Simulation summary

## Br2 Cl2 Pd1 Pt1, two-dimensional (2D) nanosheet
r2SCAN+D3(BJ)-ATM+SOC results
remark: doubtful: it includes the strain energy of another functional's geometry
mixing energy relative to isostructural PdPtCl$_{4}$ and PdPtBr$_{4}$ sheets: -2.299 meV per atom